Computed values

According to HISS, a nearest-neighbor Sn_Hf–Ta_Hf pair in baddeleyite-type hafnium(IV) oxide (net spin moment: 1 μB for charge -2, 2 μB for charge -3) (remark: the pair isn't bound at some charges; such values missed their lab check) has a vertical excitation energy from the defect level to the CBM, initial charge state -3 of 1.25 eV.
According to HISS, Sb on Y's site in cubic Y2O3 in Ia-3 (on the Y site with 6 O neighbours at a mean 2.28 Å, net spin 0 μB at charge 0 and 1 μB at charge -1, in a metastable form at charge -1) (remark: one charge is never the lowest (negative U); such values missed their lab check) has a vertical excitation energy from the defect level to the CBM, initial charge state -1 of 2.94 eV.
At the DD-r2SCAN level, an Au_i center in zincblende gallium monoarsenide (total spin moment of 1 μB in the 0 charge state and 0 μB in the -1 charge state, with a metastable structure in the -1 charge state) (remark: one charge is never the lowest (negative U); such values missed their lab check) shows a vertical excitation energy from the defect level to the CBM, initial charge state -1 of 0.57 eV and an Eem for hole capture at q = -1 (vertical, if radiative) of 0.78 eV.
At the HISS level, a nearest-neighbor Al_Ge–N_Ge pair in alpha-germanium (net spin moment: 0 μB for charge 0, 1 μB for charge -1) (remark: one charge is never the lowest (negative U); such values missed their lab check) shows a vertical excitation energy from the defect level to the CBM, initial charge state -1 of 1.02 eV.
According to DD-r2SCAN, Br on O's site in bixbyite In2O3 in Ia-3 (net spin 0 μB at charge +3 and 1 μB at charge +2) (remark: the host also self-traps holes; such values missed their lab check) has a vertical optical transition energy for hole ionization at q = +3 of 2.84 eV.
At the DD-r2SCAN level, a Pd_Zr center in monoclinic zirconium(IV) oxide in #14 (total spin moment of 2 μB in the +2 charge state and 1 μB in the +1 charge state, with a metastable structure in the +1 charge state) (remark: the same atoms are lower as another defect; the host also self-traps holes; such values missed their lab check) shows a vertical optical transition energy for hole ionization at q = +2 of 1.82 eV.
At the DD-r2SCAN level, a Tc_Ti center in rutile (titanium(IV) oxide) (net spin moment: 2 μB for charge -1, 3 μB for charge -2) (remark: depends on the cell's size; such values missed their lab check) shows a vertical excitation energy from the defect level to the CBM, initial charge state -2 of 1.20 eV.
At the HISS level, a Sb_Ga center in cubic gallium monophosphide (net spin moment: 0 μB for charge 0, 1 μB for charge -1) (remark: such values missed their lab check) shows a vertical excitation energy from the defect level to the CBM, initial charge state -1 of 0.48 eV and an Eem for hole capture at q = -1 (vertical, if radiative) of 2.06 eV.